DFT results

| Formula | Symmetry | Case | Theory | Remark | Result |
|---|---|---|---|---|---|
| bare Ge(100), with buckled dimers (p(2×2)) | - | surface Ge atom (bonded to 3 Ge, and to N of the adsorbate; 0.5 Å below the adsorbate-free surface's top heavy atom; one of 2 alike) beside the adsorbed product of the step Zr(NMe2)4 → Zr(NMe2)3* + NMe2*, coverage 0.78 per nm² | r2SCAN on r2SCAN+rVV10 geometries | the product may have lower forms | Bader charge on Ge in the ground state 0.52 e; net Bader charge of the core-ionized germanium atom, core-hole charge included 0.27 e; peak-to-peak variation of the initial-state germanium 3d5/2 shift among like atoms 0.28 eV |
| a 5-atom Mg cluster on α-cristobalite SiO2(101) with 4.9 F per nm² | - | lowest flat-lying form | r2SCAN+rVV10 | the flat form may be barely stable, or a saddle; the flat form isn't level | minimum Mg–Mg distance within the cluster 3.17 angstrom; minimum distance to surface F atoms 3.35 angstrom; net Bader charge of the cluster 0.21 e; μ_spin(cluster), Hirshfeld 0.0 Bohr magnetons; cluster/support interaction energy with the isolated cluster kept at its adsorbed geometry (positive for attraction) 0.49 eV |
| zinc blende GaAs | - | defect pair of an oxygen-for-arsenic substitution and a magnesium-for-gallium substitution, charge 0, Cs symmetry, local vibrational mode: the highest of 4, shared by the defect's Mg and O | r²SCAN | - | harm. freq. 479 cm⁻¹; harmonic frequency calculated in the 64-atom host supercell with one k-point 482 cm⁻¹; harmonic vibrational frequency with ¹⁸O substituted for ¹⁶O at the defect O atom 459 cm⁻¹; harmonic vibrational wavenumber after ²⁴Mg → ²⁶Mg substitution of the defect Mg atom 476 cm⁻¹ |
| bcc Nb | - | helium interstitial, in the lowest-energy configuration along its migration path | RPBE | the same calculation in PBEsol missed its lab check | P_min, lowest principal value of the elastic dipole tensor Pij (P > 0 for expansion) 6.9 eV; intermediate eigenvalue of the elastic dipole tensor (positive for lattice expansion) 6.9 eV; maximum eigenvalue of the elastic dipole tensor Pij (positive = expansive) 8.5 eV |
| cleavage of the Zr–O bond by aqueous OH⁻ in the Zr(OH)F2-OZr(OH)3 cluster model of ZrO2 | - | 3 additional explicit water molecules, 1 M etchant, hydrolysis | LC-ωPBE-D3(BJ)/SMD//B3LYP-D4 | this method missed its lab check; the metal has fewer neighbors than in many solids, so may react far more easily than its film; the metal may hold too few waters; ωB97M-V's barriers on metals are below measured ones; forms with a further bridge, which can be much lower, were left out | largest free energy barrier at 25 °C measured from the reactants or any preceding minimum 61.8 kJ mol⁻¹; common logarithm of the transition-state theory (TST) rate per bond per second in 1 molar etchant at 25 °C 2.0 |
| Si-Si scission of Si(NH2)3-SiH3 by OH⁻, aqueous phase, Si-rich SiN_x cluster model | - | 3 extra explicit H2O, [etchant] = 1 M, associative pathway | r2SCAN-D4/SMD//B3LYP-D4 | this method missed its lab check; the change with temperature is unreliable | common logarithm of the transition-state theory (TST) rate per bond per second in 1 molar etchant at 80 °C 3.0 |
| clean, adatom-reconstructed silicon(111)-2×2 surface | - | band of the Si-B stretch of BH3 bonded to Si (one mode per cell) at the reacting site after the step B2H6(g) → BH3* + BH3(g) (at an adatom and the nearest rest atom (bare Si and bare Si)), cell covering 1.5 square nanometres | PBEsol | the product may have lower forms | average length of the stretching bonds 2.002 angstrom |
| amorphous phase of In-Ga-Zn-O with 3:1:1 cation stoichiometry | - | O atom (bonded to 2 In, 1 Ga and 1 Zn; to 1 In, 1 Ga and 1 Zn without the defect; 2.50 Å from the defect) at interstitial H (charge -1; as H on metal; nearest metals Ga at 1.8 Å, In at 1.9 Å, Zn at 3.0 Å, In at 3.4 Å and In at 3.4 Å) | LAK on r2SCAN geometries | such values missed their lab check; a learned potential made the glass; usually not the lowest form at this charge; the sign means little, as η is near 1 | ¹⁷O NMR quadrupolar coupling parameter C_Q 2.52 MHz |
| bare α-Al2O3(0001) | - | band of the symmetric C-H stretch of CH3 bonded to Si (2 modes per cell) at the reacting site after the step SiMe2(NMe2)2 → SiMe2(NMe2)* + NMe2*, 1.4 nm² cell | rev-vdW-DF2 | such values missed their lab check in r2SCAN+rVV10; other bonds also changed, which the equation doesn't show; the product may have lower forms | intensity-weighted mean harmonic frequency 2908 cm⁻¹ |
| amorphous form of Ga2O3 | - | O atom (bonded to 4 Ga; 3.76 Å from the defect) at interstitial H (charge +1; as a hydroxyl; nearest metals Ga at 2.4 Å, Ga at 2.4 Å, Ga at 2.6 Å, Ga at 2.7 Å and Ga at 3.4 Å) | HSE06 on r2SCAN geometries | such values missed their lab check; a learned potential made the glass; the sign means little, as η is near 1 | ¹⁷O NMR quadrupolar coupling parameter C_Q -2.68 MHz |
| amorphous In-Ga-Zn oxide (In:Ga:Zn = 2:3:1) | - | O atom (neighbours Ga at 1.89 Å (which has 4 O), Zn at 1.93 Å (3 O), In at 2.24 Å (5 O), In at 2.32 Å (5 O); 3.08 Å from the defect) at an O vacancy with one H 6.0 Å away (charge -1; as H on metal; the missing O was bonded to 1 In and 2 Ga; the metals nearest to the vacant site are In at 2.0 Å, Zn at 2.3 Å, Ga at 2.5 Å, Ga at 3.0 Å and In at 3.1 Å) | LAK on r2SCAN geometries | such values missed their lab check; a learned potential made the glass; it may ionize in a larger cell; metals trap two of the electrons, and in HSE06 such forms are almost never as stable as charge +1; the sign means little, as η is near 1 | ¹⁷O NMR quadrupolar coupling parameter C_Q 2.56 MHz; ηQ 0.94 |
| SiO2 on the (0001) and (000-1) surfaces of 4H-SiC | - | C atom (bonded to 4 Si at 1.79 to 1.86 Å; 2.5 Å from the defect's centre; 1.6 Å into the 4H-SiC from the interface at the Si face (0001) of 4H-SiC) at a C dangling bond (backed by three Si, a C adatom over a second-layer C) with N in place of the C (charge -1; spin moment 1 μB; 0.3 Å into the amorphous SiO2 from the interface at the Si face (0001) of 4H-SiC) in a stack | r2SCAN ΔSCF on HSE06 geometries | atoms' shifts narrowly missed their lab check; one small model of the interface; the mean of any spin-split line; its carriers may lie in a trap of the stack's own; atoms move off their sites | C 1s core-level shift relative to the same atom in the defect-free structure 0.09 eV |
| polar Pca2₁ HfO2 containing Sr on 6.25% of cation sites together with compensating O-site vacancies on 3.12% of O sites | - | film orientation (111), 0% biaxial strain, single quasi-random Hf30Sr2O62 supercell, lowest unconstrained path located for switching 32 formula units | LDA | not checked against measurements | ferroelectric switching barrier 24.6 meV per formula unit |
| Mo(110)/wz-Al0.67Sc0.33N(0001)/Mo(110) heterostructure under short-circuit conditions | - | 8 cation planes thick, ordered alloy with zigzag chains of the rarer cation, bcc Mo strained to fit the film, abrupt single-domain model, with W in place of the metal of the electrode's first plane at its top interface | r2SCAN+rVV10 | not checked against measurements; such voltages were far off in lab checks, mostly with the wrong sign | built-in voltage (ΦBn,top − ΦBn,bottom)/q at D = 0 0.00 V |
| cubic MgO | No. 225 | germanium-for-magnesium substitution, charge +1, spin 1/2, about Oh symmetry, nucleus: Ge with 6 O at 2.07 to 2.11 Å, part of the defect and with the most spin | HSE06 | this charge is never the stable one; the isotropic part lacks core polarization | a_iso(⁷³Ge) -1511 MHz; b(⁷³Ge) (hyperfine tensor with A∥ = a + 2b) 0.00 MHz |
| OH-terminated m-HfO2(-111) (terminal OH: 2.3 nm⁻², bridging OH: 2.3 nm⁻²) | - | C atom (bonded to H, 2 C and Hf; one of 5 alike) of intact adsorbed HfCp(NMe2)3, surface concentration Γ = 0.76 nm⁻² | PBEsol ΔSCF on r2SCAN+rVV10 geometries | not checked against measurements | C 1s binding energy shift relative to C bonded to H, 2 C and Hf in gas-phase HfCp(NMe2)3 0.01 eV |
| conversion of surface-bound (CH3)3CNH2 to surface-bound CH3C(CH2)(CH3)NH2 and one H adatom on Rh(111) with acac preadsorbed at an areal density of 1.9 nm⁻² | - | 1.57 nm² cell, acac: acetylacetonate | rev-vdW-DF2 | this method missed its lab check on clean surfaces' barriers; the clean surface's cell may differ in width | TS energy shift, covered minus clean surface, gas-referenced 0.06 eV |
| rhombohedral LaAlO3 | No. 167 | hydrogen interstitial, charge -1, Ci symmetry, local vibrational mode: the 3rd highest of 3 | PBEsol at r2SCAN's lattice | - | harmonic frequency calculated in the 80-atom host supercell with one k-point 1010 cm⁻¹ |
| oxygen interstitial near the heterointerface of an amorphous HfO2 film on amorphous Al2O3 | - | a-Al2O3, distance to interface 1 = 1.9 Å, q = +2: bonds to 1 Al + 2 Hf, q = -2: bonds to 2 Al + 1 Hf | TASK | one site in one model; a metastable level in HSE06; the defect moves or rebonds away from this site; its depth differs with its charge; the same calculation in HSE06 missed its lab check | thermodynamic charge-state transition energy (0/-1) measured from the valence band top of amorphous HfO2 2.04 eV |
| amorphous InGaZnO4 of low density (4.75 g/cm³) | - | In atom (neighbours O at 2.07, 2.15, 2.22, 2.22, 2.24 and 2.25 Å; nearest metal Zn at 2.99 Å; 6.53 Å from the defect) at interstitial H (charge 0; as a hydroxyl; nearest metals Ga at 2.4 Å, Zn at 2.6 Å, In at 2.7 Å, Ga at 3.2 Å and Zn at 3.2 Å) | LAK on r2SCAN geometries | a learned potential made the glass; it may ionize in a larger cell | spin-up minus spin-down s-electron count in the atomic PAW sphere 0.003 electrons; np↑ − np↓ within the atomic PAW sphere 0.000 electrons; d-projected spin population within the atomic PAW sphere 0.000 electrons |
| vacuum-separated Hf0.5Zr0.5O2 (-111) slab containing 6 cation layers and constructed from the monoclinic structure (space group P21/c) | - | Hf and Zr in alternate planes, bare, doped with 1 Ce for Hf per 44 Å² cell, dopants in the second cation layer | r2SCAN+rVV10 | not checked against measurements | average effective coordination number of Ce 6.7; avg. bond length (Ce) 2.246 angstrom; average net Bader charge per Ce atom 2.39 e; average bond vector change in regions remote from the dopants 0.01 angstrom |
| crystalline ZnF2 | P42/mnm | etch reaction ZnF2(s) + CH3CN(g) → ZnF2(CH3CN)(g) | r2SCAN+rVV10 | - | overall ΔE per removed atom 2.16 eV |
| amorphous Ga-Zn-O with Ga:Zn = 1:2 | - | Ga atom (bonded to 4 O at 1.81 to 1.90 Å), pristine structure from quench run 6 | HSE06 on r2SCAN geometries | such values missed their lab check; a learned potential made the glass | ⁷¹Ga quadrupolar coupling constant C_Q 17.4 MHz |
| the third transition state in the aqueous oxidation of the Si-Si bond of SiF3-SiH2OH (a cluster model of silicon) by H2O2 | - | 3 further explicit waters, etchant at 1 mol/L, multistep oxidation; at this point: 2 Si-O bonds form, Si-Si breaks, O-O breaks and H transfer | B3LYP-D4/C-PCM | - | silicon–silicon separation along the bond to the leaving group 2.432 angstrom; magnitude of the imaginary wavenumber 422 cm⁻¹ |
| amorphous phase of In-Ga-Zn-O with 1:4:1 cation stoichiometry | - | O atom (bonded to 3 Ga; to 1 In and 2 Ga without the defect; 2.40 Å from the defect) at an O vacancy holding two H (charge 0; as two H on metals; the missing O was bonded to 1 In, 1 Ga and 1 Zn; nearest metals Ga at 1.7 Å, Zn at 2.1 Å, In at 2.3 Å, Ga at 3.3 Å and Ga at 3.7 Å) | HSE06 on r2SCAN geometries | such values missed their lab check; a learned potential made the glass | ¹⁷O NMR quadrupolar coupling parameter C_Q 7.18 MHz |
| solid Os(C9H5F3N3)2(CO)2 (C9H5F3N3 has SMILES FC(F)(F)c1cc(-c2ccccn2)[n-]n1) | - | molecular crystal, sp. gr. P2/c, Z_prim = 4, one ordered configuration of the disordered crystal | r2SCAN+rVV10//rev-vdW-DF2 | the same calculation in rev-vdW-DF2 missed its lab check on differences between like compounds | magnitude of the static lattice energy (vibrations neglected) 173.2 kJ mol⁻¹; heat of sublimation at 298 K 168.4 kJ mol⁻¹ |
| polar orthorhombic (Pca21) ZrO2 with La on 6.25% of the cation sites and compensating vacancies on 1.56% of the O sites | - | clamped to the polar phase's (111) plane at 0% biaxial strain, in its own lowest orientation, one quasi-random Zr30La2O63 cell | LDA | not checked against measurements | total energy relative to the ferroelectric orthorhombic (Pca2_1) film 0.0 meV per formula unit |
| orthorhombic Mo2C | No. 60 | dissolved Ta, chemical potentials bounded by the elemental phases or spontaneous vacancy formation, competing compounds not considered | optB86b-vdW on r2SCAN geometries | not checked against measurements | activation energy for interstitial diffusion at equilibrium under Mo-rich conditions, referenced to the most stable site 7.43 eV; activation energy for interstitial diffusion at equilibrium under C-rich conditions, referenced to the most stable site 7.71 eV |
| Ti3AlC(001)/a-HfO2/Ti3AlC(001) stack | - | Al atom (bonded to 1 O at 1.84 Å and 8 Ti at 2.67 to 3.21 Å; bonded to the added O; 4.1 Å into the electrode from the electrode's outer plane) at interstitial O (4.0 Å into the electrode from the electrode's outer plane) in a stack | LAK ΔSCF on r2SCAN geometries | atoms' shifts narrowly missed their lab check; one small model of the interface; the stack's own moments are left out; the frozen core made Al's shifts 12% off in test molecules | Al 2p core-level shift relative to the same atom in the defect-free structure 0.54 eV |
| cubic Mo | No. 229 | Al-S pair (Al on Mo's site and S on Mo's site), 108-site supercell, pair separation 4.62 Å, lattice-site separation 4.46 Å, 2 common host neighbors | RPBE on rescaled r2SCAN geometries | the same calculation in r2SCAN missed its lab check on indium's pairs in Cu and Ag; may not be converged with the k-mesh | binding energy of the complex (positive if association is favoured) -0.018 eV |
| diamond(001)-2×1, clean | - | neutral Al atom on C's site, cell cross-section 1.01 nm² parallel to the surface | r2SCAN+rVV10 | its electronic state is in doubt | Bader partial charge on aluminum in the 6th atomic layer 2.41 e; Bader charge of the Al atom (in the ninth atomic layer) 2.41 e |
| bare C54-phase TiSi2(001) | - | C atom (bonded to 3 F, and to Si of the surface) of intact adsorbed CF3, surface concentration Γ = 0.64 nm⁻² | RPBE ΔSCF on r2SCAN+rVV10 geometries | not checked against measurements; the thin slab distorts; the surface is metastable, as it has a lower form | EB(C 1s) + Φ(adsorbate-free surface) − EB(C 1s of C bonded to 4 H in gas-phase CH4) 3.24 eV |